Simulation summary

* SiH₃(NiPr₂) adsorbed on silanol-terminated α-cristobalite SiO₂(101), 4.9 single (non-geminal) silanols per nm², non-dissociative adsorption, θ = 0.61 nm⁻²: rev-vdW-DF2//r2SCAN+rVV10 (remark: the same calculation in r2SCAN+rVV10 missed its lab check) adsorption energy (negative if bound) -0.71 eV
* ClF₃ adsorbed on the hydroxylated (110) surface of rutile SnO₂ carrying 4.7 terminal and 4.7 bridging OH per nm², non-dissociative adsorption, θ = 0.78 nm⁻²: HSE06-D3//r2SCAN+rVV10 (remark: not checked against measurements; depends on the slab's thickness; a bond of the surface opens) adsorption energy (negative if bound) -0.70 eV
* CO₂/β-Ga₂O₃(010) (clean surface), non-dissociative adsorption, θ = 0.73 nm⁻²: ωB97M-V//r2SCAN+rVV10 (remark: the surface is metastable, as it has a lower form) adsorption energy (negative if bound) -1.71 eV
* atomic N adsorbed on Si0.5Ge0.5(100)-(2×1), with one H on each dimer atom, coverage of 0.82 × 10¹⁴ cm⁻²: HSE06-D3//r2SCAN+rVV10 (remark: not checked against measurements; one random arrangement of the alloy; at best metastable, as a reacted form is lower in r2SCAN+rVV10; a bond of the surface opens) adsorption energy (negative if bound) -4.11 eV, adsorption energy relative to ½ N₂ 0.80 eV
* HfCl4 adsorbed on bare α-MoO3(010), coverage 0.77 per nm², intact: RPBE-D3//r2SCAN+rVV10 (remark: not checked against measurements) adsorption energy (negative if bound) -0.40 eV
* CH₃CH(CH₃)NHCCH adsorbed on the Co/Si-terminated CoSi(100) surface: RPBE//rev-vdW-DF2 (remark: the same calculation in rev-vdW-DF2 missed its lab check) adsorption energy E_ads (negative = bound) -1.89 eV, formation energy E_f with respect to gaseous CH₄, NH₃ and H₂ 5.82 eV
* Br adatom on Mo(110) precovered with 8.9 C atoms per nm², surface cell area 1.12 nm²: rev-vdW-DF2 (remark: this method missed its lab check on clean surfaces; the surface itself rearranges; the layer rearranges into a lower form than its reference; the layer has a lower arrangement that the search missed; may include a further rebuilding of the surface) adsorption energy E_ads (negative = bound) -4.17 eV, ΔΔE_ads vs. clean surface (positive = weaker binding) -0.12 eV
* H₂O on Si-terminated CoSi₂(111) with a preadsorbed SiCl density of 5.4 × 10¹⁴ cm⁻², surface cell area 1.12 nm²: rev-vdW-DF2 (remark: this method missed its lab check on clean surfaces) adsorption energy E_ads (negative = bound) -0.48 eV, ΔΔE_ads vs. clean surface (positive = weaker binding) -0.14 eV
* atomic N adsorbed on bare β-Si3N4(0001), coverage 0.67 per nm²: r2SCAN+rVV10 (remark: not checked against measurements; the surface is metastable, as it has a lower form) adsorption energy (negative if bound) -3.55 eV, adsorption energy relative to ½ N₂ 1.24 eV
* SF₆ adsorbed on bare θ-TaN(0001), ending in Ta, non-dissociative adsorption, θ = 1.12 nm⁻²: r2SCAN+rVV10 (remark: this method missed its lab check; the surface is metastable, as it has a lower form; at best metastable, as a reacted form is lower in r2SCAN+rVV10) adsorption energy (negative if bound) -0.25 eV
* Si(nPr)Cl3 adsorbed on Ru(0001), with a quarter layer of O in hcp hollows (2×2), coverage 0.99 per nm², intact: r2SCAN+rVV10 (remark: not checked against measurements; at best metastable, as a reacted form is lower in r2SCAN+rVV10) adsorption energy (negative if bound) -1.17 eV
* acetic acid adsorbed on Ge(100)-(2×1), with one Cl on each dimer atom, non-dissociative adsorption, θ = 0.78 nm⁻²: RPBE-D3//r2SCAN+rVV10 (remark: not checked against measurements) adsorption energy (negative if bound) -0.34 eV